Crystal & System & Theory & d$_{TS}$(H–S) of the bond formed in the reaction [Å] & d$_{TS}$(S–C) of the bond cleaved in the reaction [Å] & d$_{TS}$(C–H) of the bond cleaved in the reaction [Å] & Lower bound on ν$_{imag}$ of the transition state [1/cm] \\
\hline
clean (0001) facet of Ru & reaction C8H17S* → C8H16 + SH* at a full inhibitor layer of 1-octanethiol (bound by OctSH → C8H17S* + ½ H2; 5.7 per nm²), 1.57 nm² cell & r2SCAN+rVV10 & 1.59 & 3.37 & 1.43 & 910 \\